DFT results

Formula	Case	Theory	Remark	Result
hydroxylated m-HfO<sub>2</sub>(-111) surface (OH coverage: 2.3 nm⁻² terminal, 2.3 nm⁻² bridging)	band of the Hf-O stretch of OH bonded to Hf (mixed with the torsion of OH bonded to Hf; one mode per cell) at the reacting site before the step O-H* + SiMe2(NMe2)2 → O-SiMe2(NMe2)* + HNMe2, simulation cell of 1.3 nm²	DFT (PBEsol)	-	avg. bond length (stretching bonds) 2.049 Å
hydroxyl-terminated α-Al<sub>2</sub>O<sub>3</sub>(0001) (15.3 μ-OH/nm²)	band of the Al-O stretch of OH bonded to two Al (mixed with the bend of OH bonded to two Al; motion of the slab's own bonds; 5 modes per cell) at the reacting site before the step O-H* + O-HfCl3* → (O)2HfCl2* + HCl (earlier: HfCl4 binds at O-H and loses Cl as HCl), simulation cell of 1.4 nm²	DFT (PBEsol)	-	avg. bond length (stretching bonds) 1.813 Å
OH-terminated amorphous SiO<sub>2</sub> (4.1 OH nm⁻²)	band of the symmetric C-H stretch of CH3 bonded to N (2 modes per cell) at the reacting site after the step O-H* + SiMe3(NMe2) → O-SiMe2(NMe2)* + CH4, simulation cell of 1.5 nm²	r²SCAN+rVV10	one small patch, and a learned potential made the glass; the product may have lower forms	avg. bond length (stretching bonds) 1.097 Å
bare AlN(10-10)	band of the antisymmetric Al-N stretch of N bonded to three Al and Si (mixed with the skeletal bend at Al bonded to four N; one mode per cell) at the reacting site after the step SiMe3(NMe2) → SiMe3* + NMe2*, simulation cell of 0.9 nm²	rev-vdW-DF2	the product may have lower forms	avg. bond length (stretching bonds) 1.935 Å
H-passivated Si(100)-2×1 surface made up of H–Si–Si–H dimers	band of the Si-Si stretch of Si bonded to three C and Si (mixed with the motion of the slab's own bonds; one mode per cell) at the reacting site after the step Si-H* + SiMe3(NMe2) → Si-SiMe3* + HNMe2, simulation cell of 1.2 nm²	rev-vdW-DF2	the product may have lower forms	avg. bond length (stretching bonds) 2.384 Å
otherwise H-covered Ge(110)	band of the Ge-Si stretch of SiH bonded to two Cl and Ge (one mode per cell) at the reacting site after the step SiH2Cl2(g) → SiHCl2* + H* (at two bonded surface atoms (bare Ge and bare Ge)), 1.4 nm² cell	rev-vdW-DF2	the product may have lower forms	avg. bond length (stretching bonds) 2.418 Å
4H-SiC(0001) passivated with one OH group per surface silicon	band of the Si-C stretch of CH3 bonded to Si (mixed with the rock of CH3 bonded to Si; 2 modes per cell) at the reacting site after the step O-H* + SiMe3(NMe2) → O-SiMe3* + HNMe2, simulation cell of 1.0 nm²	r²SCAN+rVV10	an idealized termination; the product may have lower forms	avg. bond length (stretching bonds) 1.865 Å; Cartesian force constant of the bonded pair projected onto the bond axis 14.9 eV/Å²; share of the assigned vibration in the band 46 %
β-Si3N4(0001) with 6.0 NH2 and 6.0 NH per nm²	band of the Hf-O stretch of O bonded to C and Hf (mixed with the torsion of NH2 bonded to Si; one mode per cell) at the reacting site after the step N-H* + Hf(MeCp)2Me(OMe) → N-Hf(MeCp)2(OMe)* + CH4, 1.5 nm² cell	r²SCAN+rVV10	the product may have lower forms	avg. bond length (stretching bonds) 1.960 Å; Cartesian force constant of the bonded pair projected onto the bond axis 16.9 eV/Å²
clean Si0.25Ge0.75(001)-2×1	band of the symmetric Si-H stretch of SiH2 bonded to two Si (one mode per cell) at the reacting site after the step Si2H6(g) → Si2H5* + H* (at the two atoms of one dimer (bare Si and bare Si)), 2.5 nm² cell	DFT (PBEsol)	the product may have lower forms	avg. bond length (stretching bonds) 1.505 Å
clean Ru(0001) surface	band of the symmetric Ru-F stretch of F bonded to three Ru (one mode per cell) at the reacting site before the step F* + H* → HF (earlier: HF dissociates at a bond to H), simulation cell of 1.0 nm²	r²SCAN+rVV10	-	avg. bond length (stretching bonds) 2.251 Å; Cartesian force constant of the bonded pair projected onto the bond axis 2.1 eV/Å²
clean Si0.5Ge0.5(001)-2×1	band of the Si-H stretch of SiH bonded to Ge and two Si (one mode per cell) at the reacting site after the step AsH3(g) → AsH2* + H* (at the two atoms of one dimer (bare Si and bare Si)), simulation cell of 2.5 nm²	r²SCAN+rVV10	the product may have lower forms	avg. bond length (stretching bonds) 1.491 Å; Cartesian force constant of the bonded pair projected onto the bond axis 16.2 eV/Å²
diamond (111) slab with every top-layer C capped by a single H	band of the symmetric Mo-O stretch of O bonded to Mo (one mode per cell) at the reacting site after the step C-H* + MoO2Cl2 → C-MoO2Cl* + HCl, simulation cell of 0.9 nm²	DFT (PBEsol)	the product may have lower forms	avg. bond length (stretching bonds) 1.687 Å